Computed values

Zr3P2S3 [P-62m], -1.5% uniaxial strain along [0001], other dimensions held by LAK → density of states within about 0.2 eV of the Fermi energy 0.142 states/eV per atom
K2Mn3HfF12 [R-3m] by PBE+U → atomic volume 18.6 Å3/atom
hafnium oxide HfO2 [Pbcn, #60] by GGA-PBE → calculated electronic band gap 4.81 eV; vs experiment: HfO2 (phase not stated): band gap 5.9 eV
PbWS3Se [P3m1, #156], at 3 GPa by GGA-PBE → density of states within about 0.2 eV of the Fermi energy 0.589 states/eV per atom
HfSiO4 [C2, #5] by LAK (remark: doubtful: it includes the strain energy of another functional's geometry) → formation energy from the elements -3.33 eV atom⁻¹; vs experiment: HfSiO4 (hafnon (zircon structure), I41/amd): formation enthalpy -2050.6 kJ/mol (298 K, drop solution calorimetry)
ordered Sn0.1875Si0.3125Ge0.5 [Cm, #8], Cm ordering, 29% unlike pairs by GGA-PBE → energy relative to the Cm ordering with 50% unlike pairs 7.530 meV per atom
hafnium zirconium tantalum nitride HfZr2Ta2N5 [R-3m, #166] by PET-MAD-S 1.6 (machine-learned potential) → min. optical phonon freq. at Γ (imag. as negative) 78.06 cm⁻¹
intermetallic Cu2AuBi [F-43m, #216] by PET-MAD-S 1.6 (machine-learned potential) → formation energy from the elements 0.31 eV atom⁻¹